According to WC, the (11-20) surface of rhombohedral CdCrSe2 in R3m, #160 (4.2 Å thick) has a magnetic moment of 1.0 μB/atom. At the r2SCAN meta-GGA level, vanadium at the silicon position (next to 3 N and 1 O) in monoclinic BaSi6N8O in Cm, #8 (1 of 12 replaced) (remark: doubtful) shows a substitution energy of 2.1 eV. At the MACE-MPA-0+D3(BJ) (machine-learned potential) level, monoclinic In4Al3GaP6As2 in Pm, #6 shows a volume of 23 Å³/atom. According to MS2, the (11-20) surface of trigonal CaCd2As2 in P-3m1, #164 (8.9 Å thick) has a theoretical smallest direct gap of 0.581 eV.